First-principles data

## CaCdGe [P4/nmm]
optPBE-vdW results
mean density of states in a window of roughly ±0.2 eV centred on E_F: 0.206 states/eV per atom

## TaCoNi2 [Fmmm]
HSE12s results
theoretical electronic band gap: 0.00 eV

## Lu2AuZn [Pm], fixed Y2AuZn cell
WC results
mean density of states in a window of roughly ±0.2 eV centred on E_F: 0.703 states/eV per atom
mean Fermi velocity ⟨v_F⟩: 3.504 10⁵ m/s

## BaSrIrNiO6 [F-43m]
HSE06 results
softest optical mode frequency at q = 0 (negative if unstable): -38.70 cm⁻¹

## ordered Ge0.5Si0.5O2 [P2221]
r2SCAN+rVV10 results
theoretical electronic band gap: 5.27 eV

## HfTiCSb [P63mc]
HSE06 results
remark: without LO-TO splitting
highest optical phonon frequency at Γ: 584 cm⁻¹

## TiFe2Pb [Fm-3m]
r2SCAN results
remark: without LO-TO splitting
highest optical phonon frequency at Γ: 254 cm⁻¹

## Sr2InNbO6 [Fm-3m]
PBEsol results
heat of formation: -2.65 eV/atom

## HfV5C3N3 [P3m1]
r2SCAN+SOC results
heat of formation: -0.82 eV/atom

## TiV2Sb [Ama2], on the lattice of TiNb2Sb
HSE06 results
mean density of states in a window of roughly ±0.2 eV centred on E_F: 0.780 states/eV per atom

## I [P2/c], -2% biaxial strain in the (001) plane
rVV10 results
lattice parameter along the a axis: 4.353 Å
lattice constant b: 4.621 Å
lattice constant c: 9.114 Å
density ρ: 5.052 g/cm³
average nearest-neighbor distance: 3.006 Å
shortest I nearest-neighbour distance: 3.006 Å
measured: unstrained I2 (orthorhombic, Cmce): density 4.93 g/cm³ (293 K)

## Pb2TiNbO6 [P4/mmm]
LDA (VWN) results
mean density of states in a window of roughly ±0.2 eV centred on E_F: 0.246 states/eV per atom